First-principles data

Calculations on interstitial Te (Te$_{i}$) in Ta$_2$O$_9$Te$_2$ (space group P2$_1$/c, No. 14) (at the allowed chemical potentials that minimize its formation energy) with r²SCAN with HSE06 band edges (remark: further charges may be stable) yield an E$_{form}$ at the VBM (q = -1) of 7.38 eV, an E$_{form}$ at the VBM (q = -2) of 10.26 eV, an E$_{form}$ at the VBM (q = -3) of 14.62 eV and an E$_{form}$ at the VBM (q = -4) of 18.27 eV.
With DFT (r2SCAN), we obtain for a dilute Se solute in VNiP (space group Pnma) (remark: it replaces P; with a chemical potential of -1.81 eV for the replaced atom) a solution energy relative to the elemental solute of 0.06 eV.
Calculations on a (001) slab of Al$_6$Ru (space group Cmcm, No. 63) (terminated by half a plane of Al over 2 Al) with DFT (r2SCAN) yield a work function of 4.3 eV.
With DFT (r2SCAN), we obtain for the (100) surface of CaPdIn4 (space group Cmcm) (ending in CaPdIn4 over CaPdIn4) a work function of 4.1 eV.
With DFT (r2SCAN), we obtain for a (100) slab of ZrMgSc$_2$ (space group P4/mmm, No. 123) (terminated by half a plane of MgZr over 2 Sc) an outward displacement of the outermost Mg atoms relative to the slab centre of -0.04 Å and an outward displacement of the outermost Zr atoms relative to the slab centre of -0.22 Å.
With r²SCAN+rVV10, we obtain for the (010) surface of C8H12MnN10O2 (space group Cc) (ending in H over H, H, H, 2 C, NH, N (out of ON2), C, C, H, N, ON (out of ON2), N, Mn and H) an unoccupied surface-state depth (E$_c$ − E$_{ss}$) of 0.12 eV and an average surface stress (f$_{xx}$ + f$_{yy}$)/2 (positive in tension) of 0.1 N/m.
With hybrid DFT (HSE06), we obtain for O on C's site in 3C-SiC (space group F-43m) a (2+/+) defect level above the top of the valence band of 1.89 eV, a (2+/+) defect level below the bottom of the conduction band of 0.34 eV, a (+/0) defect level above the top of the valence band of 2.20 eV and a (+/0) defect level below the bottom of the conduction band of 0.02 eV.
Calculations on the (100) surface of HoPO4 (space group I41/amd) (ending in O over HoPO2, from the bulk band edges) with hybrid DFT (HSE06) (remark: 4f levels left out) yield a VBM depth below vacuum of 8.9 eV.
With hybrid DFT (HSE06), we obtain for a Hf–O defect pair (HfSi–ON) in β-Si$_3$N$_4$ (space group P6$_3$/m, No. 176) (remark: the host may rearrange around Hf_Si–O_N(-1)) a total magnetisation (charge state -1) of 0 Bohr magnetons.
With DFT (r2SCAN), we obtain for a (110) slab of GaY (space group Cmcm, No. 63) (terminated by Y over Ga) a work function of 2.3 eV.
With r²SCAN with HSE06 band edges, we obtain for O-site N (NO) in Mo$_3$Y$_2$O$_{12}$ (space group Pba2, No. 32) (Wyckoff position 4c at (0.01, 0.37, 0.43), growth conditions giving the defect its lowest formation energy) an E$_{form}$ at the VBM (q = +1) of 2.57 eV, an E$_{form}$ at the VBM (q = 0) of 3.51 eV and an E$_{form}$ at the VBM (q = -1) of 5.85 eV.
Calculations on the (0001) surface of Al5O8 (space group P63mc) (ending in Al over 4 O) with DFT (r2SCAN) yield a work function of 6.2 eV.